Within r²SCAN+rVV10, Cr1 O3 [Ama2] is found to have a net magnetic moment μ of 0.0 μB per atom.
Within r2SCAN, Li1 N3 Na2 O9 [Cc] is found to have a ΔEf of -1.0 eV per atom.
Within r²SCAN+rVV10, ordered In0.5Al0.5Te [I4/mcm] is found to have a net magnetic moment μ of 0.0 μB per atom.
Nb5 P4 Pd4 [I4/m] was studied in r²SCAN, from the Fermi surface, where its ⟨ħω_p⟩ equals 2.59 eV.
K1 Rb1 Se2 Te1 [Cm] was studied in an optimally tuned hybrid (PBE-based, with a spin-orbit correction), where its calculated optimally tuned hybrid-functional separation between the lowest direct gap and the fundamental gap equals 0.02 eV.
Heusler LuCu2In [Fm-3m] was studied in linear response in r²SCAN, where its electron-phonon coupling strength equals 0.32.
Au2 Ca5 Cd1 [I4/mcm] was studied in r²SCAN+rVV10, where its net magnetic moment μ equals 0.0 μB per atom.
Br4 Ca1 Pb1 [Pnc2] was studied in rev-vdW-DF2, where its theoretical density equals 4.54 g cm⁻³.
Al1 P1 S4 [I222] was studied in rev-vdW-DF2, where its net magnetic moment μ equals 0.0 μB per atom.
Ca2 In3 Tl1 [P3m1] was studied in r2SCAN, where its atomic volume equals 27 Å³/atom.
Within r²SCAN+rVV10, Li2ZrBi2 [P-3m1] is found to have an atomic volume of 24 Å³/atom.
Li1 P1 Sn1 [P63mc] was studied in r2SCAN (remark: without LO-TO splitting), where its top zone-centre optical mode equals 322 cm⁻¹.